Calculated properties

With PET-MAD-S 1.6 (machine-learned potential), we obtain for Mo2STe3 (P3m1) (P3m1 site ordering, fraction of unlike pairs = 18%) (remark: doubtful: it includes the strain energy of another functional's geometry) a relative energy taking the P3m1 atomic ordering with 22% unlike-species pairs as zero of -1.146 meV/atom.